Computed values

crystal  symmetry  theory  result
Hf-Ni-Ru compound Hf3NiRu2  #123  r²SCAN  electrons per atom (filled shells, Hf 5d) 3.0; band centre from the Fermi level (filled shells, Hf 5d) -2.95 eV; electrons per atom (filled shells, Ni 3d) 8.7; band centre from the Fermi level (filled shells, Ni 3d) -2.64 eV; electrons per atom (filled shells, Ru 4d) 7.4; band centre from the Fermi level (filled shells, Ru 4d) -2.93 eV
Ba-Sr-Ir compound Ba2SrIr  #71  r2SCAN+rVV10  electrons per atom (filled shells, Ba 5p) 6.0; band centre from the Fermi level (filled shells, Ba 5p) -13.86 eV; electrons per atom (filled shells, Ir 5d) 8.9; band centre from the Fermi level (filled shells, Ir 5d) -1.70 eV
Sc5Pd4Pt  P4/mmm  r²SCAN  electrons per atom (filled shells, Sc 3d) 1.7; band centre from the Fermi level (filled shells, Sc 3d) -2.59 eV; electrons per atom (filled shells, Pd 4d) 9.3; band centre from the Fermi level (filled shells, Pd 4d) -3.69 eV; electrons per atom (filled shells, Pt 5d) 9.0; band centre from the Fermi level (filled shells, Pt 5d) -3.94 eV
zirconium aluminum silicide (Zr2AlSi2)  #15  r²SCAN  electrons per atom (filled shells, Zr 4d) 3.3; band centre from the Fermi level (filled shells, Zr 4d) -2.63 eV; electrons per atom (filled shells, Al 3p) 2.2; band centre from the Fermi level (filled shells, Al 3p) -4.65 eV; electrons per atom (filled shells, Si 3p) 2.9; band centre from the Fermi level (filled shells, Si 3p) -4.19 eV
nickel telluride (Ni3Te2)  #12  r2SCAN+rVV10  electrons per atom (filled shells, Ni 3d) 8.9; band centre from the Fermi level (filled shells, Ni 3d) -1.98 eV; electrons per atom (filled shells, Te 5s) 1.8; band centre from the Fermi level (filled shells, Te 5s) -12.17 eV; electrons per atom (filled shells, Te 5p) 4.3; band centre from the Fermi level (filled shells, Te 5p) -4.21 eV
F3 O4 S1 Sb1  #19  r2SCAN+rVV10  electrons per atom (filled shells, O 2p) 4.8; band centre from the valence band top (filled shells, O 2p) -2.74 eV; electrons per atom (filled shells, F 2p) 5.5; band centre from the valence band top (filled shells, F 2p) -2.40 eV
niobium germanide (Nb10Ge7)  #164  r²SCAN  electrons per atom (filled shells, Nb 4d) 4.3; band centre from the Fermi level (filled shells, Nb 4d) -2.70 eV; electrons per atom (filled shells, Ge 4s) 1.2; band centre from the Fermi level (filled shells, Ge 4s) -9.75 eV; electrons per atom (filled shells, Ge 4p) 2.8; band centre from the Fermi level (filled shells, Ge 4p) -3.80 eV
scandium bismuth telluride (Sc3Bi2Te)  #12  r2SCAN+rVV10  electrons per atom (filled shells, Te 5s) 1.7; band centre from the Fermi level (filled shells, Te 5s) -12.76 eV; electrons per atom (filled shells, Te 5p) 4.7; band centre from the Fermi level (filled shells, Te 5p) -4.44 eV